First-principles data

- alpha-Al2O3 (R-3c), As on Al's site, charge -1, spin 1/2, about C3 symmetry, nucleus: Al with 6 O at 1.85 to 1.99 Å, 4.63 Å from the atom with the most spin, mean of 3 alike: HSE (remark: the isotropic part lacks core polarization) isotropic component of the aluminum-27 hyperfine interaction 2.98 MHz, axial hyperfine coupling constant b of ²⁷Al with A∥ = a + 2b 0.40 MHz
- AlN (aluminum nitride), $\mathrm{H_{i}}$–$\mathrm{V_{N}}$, charge +1, spin 1/2, about C1 symmetry, nucleus: Al with 4 N at 1.88 to 1.90 Å, 3.02 Å from the atom with the most spin: PBEsol on HSE06 geometries (remark: this charge is never the stable one; the isotropic part lacks core polarization) isotropic component of the aluminum-27 hyperfine interaction 17.4 MHz, axial hyperfine coupling constant b of ²⁷Al with A∥ = a + 2b 1.03 MHz
- GaN (gallium nitride), $\mathrm{V_{Ga}}$–$\mathrm{Al_{Ga}}$, charge 0, spin 3/2, about Cs symmetry, nucleus: Al with 4 N at 1.87 to 1.91 Å, part of the defect, 4.7 Å from the atom with the most spin: PBEsol on HSE06 geometries (remark: the isotropic part lacks core polarization) isotropic component of the aluminum-27 hyperfine interaction -6.32 MHz, axial hyperfine coupling constant b of ²⁷Al with A∥ = a + 2b 0.37 MHz